{"compound": "Rb4NaMg3F12", "space_group": "No. 229", "method": "r2SCAN meta-GGA", "net magnetic moment [μB per atom]": 0.05}
{"compound": "Cs2NaMoBr6", "space_group": "No. 225", "method": "r2SCAN+U+rVV10", "net magnetic moment [μB per atom]": 0.00}